| Formula | Space group | Functional | Result |
|---|---|---|---|
| Na2NbO2(AsO4) | C2/c | DFT (r2SCAN) | voltage to remove the most loosely bound sodium atom 5.32 V; decrease in cell volume on removing the least strongly bound Na atom -7.8 Å^3; sodium binding energy (weakest-bound atom) 5.32 eV; change in net cell magnetisation due to a single neutral Na vacancy 1 μB; onset potential for sodium extraction 5.32 V |
| Zr6VBr11 | P-1 | hybrid DFT (HSE06) | computed band gap 1.39 eV |
| triclinic MgMo9Zn7Al18Ge | #1 | DFT (r2SCAN) | formation energy -0.28 eV atom⁻¹ |
| K2ZrO3 | Pnma | DFT (r2SCAN) | shear elastic modulus 25 GPa; Young's modulus E 64 GPa |